First-principles data

amorphous In-Ga-O with In:Ga = 1:1, O atom (bonded to 1 In and 2 Ga at 1.81 to 2.21 Å), quenched structure 4, no defects by r²SCAN (remark: such values missed their lab check; a learned potential made the glass) -> quadrupole coupling C_Q of ¹⁷O 4.91 MHz, field-gradient asymmetry η 0.78
In-Ga-Zn oxide (amorphous, 4:2:3 metal atomic ratio), O atom (bonded to 1 In and 3 Zn; 3.26 Å from the defect) at interstitial H (charge +1; as a hydroxyl; nearest metals Zn at 2.5 Å, Zn at 2.5 Å, In at 2.5 Å, Ga at 2.8 Å and Ga at 2.8 Å) by r²SCAN (remark: such values missed their lab check; a learned potential made the glass) -> quadrupole coupling C_Q of ¹⁷O -3.40 MHz, field-gradient asymmetry η 0.62
isolated neutral Be–As atom pair, lowest electronic state found, unrestricted calculation by scalar-relativistic r2SCAN -> expectation value of S² (1.4 Å apart) 0.76, expectation value of S² (1.5 Å apart) 0.76, expectation value of S² (1.6 Å apart) 0.76, expectation value of S² (1.8 Å apart) 0.76, expectation value of S² (2 Å apart) 3.76
a-Si$_{3}$N$_{4}$ with 4.3 NH$_{2}$/nm² and 4.3 NH/nm², reaction [CH3O3S]* + HfCl4 → Cl* + [CH3O3S]HfCl3 at a full inhibitor layer of methanesulfonic acid (bound by MeSO3H + NH2* → CH3SO3* + NH3; 3.4 per nm²), A = 1.16 nm² per cell by ωB97M-V//r2SCAN+rVV10 (remark: not checked against measurements; its edge-sharing tetrahedra may be unusually reactive; one patch of a glass that a learned potential made; the slab has a lower form) -> reaction energy (from the separated reactants to the adsorbed products) -0.67 eV, reaction energy (from the separated reactants to the separated products) 0.43 eV
In-Ga-Zn oxide (amorphous, 1:3:2 metal atomic ratio), O atom (bonded to 3 In and 1 Zn; 3.17 Å from the defect) at an O vacancy holding one H (charge +1; as H on metal; the missing O was bonded to 1 In and 2 Ga; nearest metals Ga at 1.9 Å, Ga at 1.9 Å, In at 2.7 Å, Zn at 3.4 Å and In at 3.5 Å) by LAK on r2SCAN geometries (remark: such values missed their lab check; a learned potential made the glass) -> quadrupole coupling C_Q of ¹⁷O -2.71 MHz
amorphous HfO$_{2}$ with 6.7 OH/nm², tetrakis(tert-butoxo)hafnium adsorbed on a full inhibitor layer of aniline (bound by aniline + OH* → C6H6N* + H2O; 4.2 per nm²), less one molecule per cell,, A = 1.19 nm² per cell by r2SCAN+rVV10 (remark: not checked against measurements; crowded by its periodic images; one patch of a glass that a learned potential made) -> molecular adsorption energy (negative if bound) -1.16 eV
methylated a-SiO$_{2}$ slab modeling SiOCH, bearing 2.8 Si-CH$_{3}$ groups and 1.4 OH groups per nm², reaction OH* + BuCCH → C6H9* + H2O (BuCCH = 1-hexyne), 1.45 nm² slab cell, gas phase at 10 Pa by transition-state theory on HSE06-D3(BJ)//r2SCAN+rVV10 (remark: r2SCAN+rVV10 missed its lab check on sticking probabilities; one patch of a glass that a learned potential made; the slab may have a lower form; with estimated vibrations) -> log10 of the rate constant of the reaction from the adsorbed state in s⁻¹ (250 °C) -10.6
vacancy of O at the 180° domain wall on (11-20) in R3c LiNbO3, for the Y wall, with a charge-+2 defect at (0.25, 0.625, 0.875) in rhombohedral coordinates of the non-polar parent and a wall defect density of 1 per 82 Å² by PBEsol on r2SCAN+rVV10 geometries (remark: not checked against measurements; uncorrected for its images' field, which can attract the wall) -> binding energy to the wall (positive if they attract) 0.062 eV, size of its energy difference between the two domains 0.022 eV
amorphous InGaZnO4, O atom (bonded to 1 In and 2 Ga; 3.40 Å from the defect) at interstitial H (charge +1; as a hydroxyl; nearest metals In at 2.3 Å, Ga at 2.4 Å, In at 2.5 Å, Ga at 2.6 Å and Ga at 2.9 Å) by r²SCAN (remark: such values missed their lab check; a learned potential made the glass) -> quadrupole coupling C_Q of ¹⁷O 5.05 MHz, field-gradient asymmetry η 0.17
SiH3(NMe2) adsorbed on bare RuAl(110), intact molecule, surface coverage 1.00 nm^-2 by r2SCAN+rVV10 (remark: at best metastable, as a reacted form is lower in r2SCAN+rVV10) -> net Bader charge on the adsorbate 0.01 e, work function change on adsorption -0.91 eV
ordered Ga$_{0.125}$Al$_{0.875}$N (space group Cm), Na$_\text{i}$, atomically ordered alloy, each species in equilibrium with its pure elemental phase by HSE06 (remark: a lower state may be missing; not checked against measurements) -> formation energy with Fermi level in mid gap 4.51 eV, most stable charge with Fermi level in mid gap 1 e, formation energy with Fermi level at valence band top (charge +1) 1.90 eV
HF on fluorinated bixbyite Y$_{2}$O$_{3}$(111) (9.3 F/nm²), coverage 0.52 per nm², reacted: split into F (on Y) and H (on O), 1 F-H bond opened by rev-vdW-DF2//r2SCAN+rVV10 (remark: not checked against measurements; one of several forms of this termination; other products may be lower) -> reactive adsorption energy from the gas (negative if exothermic) -1.41 eV
beta-gallium oxide, migration of the Mg interstitial, path: the lowest for long-range travel along one line, charge +2 by HSE06 (remark: not checked against measurements) -> migration barrier 0.63 eV
Mo(C$_{6}$H$_{6}$)(CO)$_{3}$ + O → Mo(C$_{6}$H$_{6}$)(CO)$_{2}$ + CO$_{2}$ reaction with all species adsorbed on Mo(110) by r2SCAN+rVV10//rev-vdW-DF2 (remark: the same calculation in rev-vdW-DF2 missed its lab check) -> activation barrier from the separately adsorbed reactants 2.45 eV
loss of one H atom from adsorbed CHC to the Al/Rh-terminated RhAl(110) surface, leaving C2* and H* by r2SCAN+rVV10//rev-vdW-DF2 (remark: the same calculation in rev-vdW-DF2 missed its lab check) -> activation barrier from the adsorbed reactant 1.19 eV
anatase (titanium dioxide), Ni$_\text{Ti}$ by r2SCAN with HSE06 band edges (remark: less sure for a partly filled d or f shell; the host's gap is unsure; this method missed its lab check) -> transition level above valence band (-1/-2) 1.93 eV, transition level below conduction band (-1/-2) 1.70 eV
cubic diamond (carbon), Zr$_\text{i}$, at the energy minimum of the migration path by r²SCAN (remark: depends on the cell's size; this method missed its lab check) -> lowest principal value of the elastic dipole (positive if it expands the crystal) (charge 0) 52.7 eV, middle principal value of the elastic dipole (positive if it expands the crystal) (charge 0) 62.6 eV, highest principal value of the elastic dipole (positive if it expands the crystal) (charge 0) 122.6 eV
silicon, (B$_\text{Si}$ + Si$_\text{i}$) complex, 0 charge state, S = 1/2, symmetry close to Cs by r2SCAN on HSE06 geometries (remark: this charge is never the stable one) -> net spin on all the B atoms 0.36 electrons, net spin on all the Si atoms 0.64 electrons
gaseous B(PH3), name: (phosphine)boron by binary-encounter-Bethe (BEB) theory on Hartree-Fock orbitals with an ωB97M-V threshold (remark: not checked against measurements; a ground state's spin is unsure) -> total electron-impact ionization cross section at 8 eV 0.235 Å², total electron-impact ionization cross section at 10 eV 0.872 Å², total electron-impact ionization cross section at 12 eV 1.65 Å², total electron-impact ionization cross section at 15 eV 2.56 Å², total electron-impact ionization cross section at 20 eV 4.21 Å², total electron-impact ionization cross section at 30 eV 6.29 Å²
the gas-phase ligand exchange TiBr4 + Al(C2H5)3 → Ti(C2H5)Br3 + Al(C2H5)2Br by PBE0-D3(BJ)//ωB97X-D3(BJ) (remark: not checked against measurements) -> reaction enthalpy at 298 K -29.6 kJ/mol
migration of the H atom deeper into tetragonal WSi$_{2}$ at its Si-terminated (112) surface, H at 1.2 at./nm², from its strongest binding site up to 2.15 Å under the surface to its strongest 2.15 to 4.3 Å under it, uncorrected for tunneling by rev-vdW-DF2 + harmonic transition-state theory (remark: not checked against measurements) -> log10 of the rate constant in s⁻¹ (200 °C) 9.0, log10 of the rate constant in s⁻¹ (300 °C) 9.7, log10 of the rate constant in s⁻¹ (400 °C) 10.2
[Zr(OH)$_{2}$(H$_{2}$O)$_{6}$]^2+ + H$_{4}$SiO$_{4}$ <=> [Zr(H$_{3}$SiO$_{4}$)(OH)(H$_{2}$O)$_{6}$]^2+ + H$_{2}$O (aqueous), ligand, in any protonation state: silicate by r2SCAN-D4/SMD//B3LYP-D4 with 12 explicit outer waters (remark: not checked against measurements, and ωB97M-V/SMD's mean absolute error on binding constants is 1.8 log units) -> log10 of the equilibrium constant at 25 °C 2.3
OH-bearing a-Al$_{2}$O$_{3}$ + 5.4 HF(ads)/nm² in a rearranged geometry, surface area of 1.11 nm² per cell by r2SCAN+rVV10 (remark: a rebuilt layer, which a real surface needn't reach; from a provisional projection; one patch of a glass that a learned potential made) -> mean ICOHP of the intact back bonds to Al before the modification (surface O bonded to 1 H of the added atoms) -5.77 eV, mean ICOHP of the intact back bonds to Al after the modification (surface O bonded to 1 H of the added atoms) -4.44 eV
isolated neutral Fe–Kr atom pair, state: lowest found, energy reference: free atoms by scalar-relativistic ωB97M-V (remark: not checked against measurements) -> interaction energy (2 Å apart) 2.354 eV, interaction energy (2.2 Å apart) 1.309 eV, interaction energy (2.4 Å apart) 0.831 eV, interaction energy (2.6 Å apart) 0.546 eV, interaction energy (2.8 Å apart) 0.344 eV, interaction energy (3 Å apart) 0.203 eV